Computed values

When a vanadium interstitial in diamond cubic Si (Fd-3m) (charge 0, spin 5/2, about Td symmetry, nucleus: Si with 4 Si at 2.35 to 2.36 Å, 4.51 Å from the atom with the most spin, mean of 12 alike) is calculated with r2SCAN on HSE06 geometries (remark: the ground state is unsure), the spin-up minus spin-down electron count in the atom's Voronoi cell is 0.011 electrons. We ran HSE06 hybrid DFT on the point defect Ni_Si in 4H-SiC (4H polytype, charge -1, spin 3/2, on the hexagonal site of Si, about C3v symmetry, nucleus: Ni with 4 C at 1.97 to 1.99 Å, part of the defect and with the most spin) and found that its spin-up minus spin-down electron count in the atom's Voronoi cell is 1.735 electrons, its local s-channel spin population (PAW-sphere projection) is 0.003 electrons, its integrated p spin density inside the atomic PAW sphere is 0.089 electrons and its Nd↑ − Nd↓ in the atom's PAW sphere is 1.499 electrons.